First-principles data

crystal, system, method, remark, result
reaction Ru(PhEt)* + O* → Ru(cyclo[C(CHCH3)CHCHCHCHCH])* + OH* on Ru(10-11), PhEt: ethylbenzene, harmonic transition-state theory on RPBE//rev-vdW-DF2, "an adsorbate's ring lies on the surface, and has nearly left its metal; the barrier may be too low, as DFT didn't follow the whole path", "log10 of the site-normalized backward rate constant in s⁻¹ at unit coverages, 300 °C 7.6"
reaction Al(EtCp)I* → AlI* + (EtCp)* on Al-terminated NiAl(100), -, harmonic transition-state theory on RPBE//rev-vdW-DF2, "the barrier may be far too high, as the path may not begin at the reactant's lowest pose", "log10 of the site-normalized backward rate constant in s⁻¹ at unit coverages, 300 °C -1.1"
splitting of surface-bound H2O into surface-bound OH and one hydrogen adatom on rhodium (211) precovered with methylcyclopentadienyl at an areal density of 1.7 nm⁻², surface cell area 1.78 nm², harmonic transition-state theory on optB88-vdW//rev-vdW-DF2, the same calculation in rev-vdW-DF2 missed its lab check on clean surfaces' barriers; the layer has a lower arrangement that the search missed; counts from the reactant's rearranged layer, "log10 of the site-normalized backward rate constant in s⁻¹ at unit coverages, 300 °C 2.0"
elementary step *SiCl2I2 → *SiClI2 + *Cl on the Ni/Si-terminated (010) facet of NiSi in the cell setting with b < a < c, -, harmonic transition-state theory on RPBE//rev-vdW-DF2, "the path may rise further; only an estimate, as no saddle converged", "log10 of the site-normalized backward rate constant in s⁻¹ at unit coverages, 300 °C 0.3; log10 of the reaction probability per incident gas molecule at 300 °C -10.0"
SiHI2* → SiI2* + H* on Ru/Si-terminated RuSi(110) (CsCl-type) with 14.4 F per nm² already adsorbed, surface cell area 0.97 nm², harmonic transition-state theory on rev-vdW-DF2, "this method missed its lab check on clean surfaces' barriers; the surface itself rearranges; the layer rearranges into a lower form than its reference; an adsorbed state may be short-lived; the layer has a lower arrangement that the search missed; the search may have missed a lower arrangement of the layer; may include a further rebuilding of the surface; the layer is metastable; only an estimate, as no saddle converged; may be too fast, as any rise to the separated fragments isn't counted", "log10 of the site-normalized backward rate constant in s⁻¹ at unit coverages, 300 °C 2.8"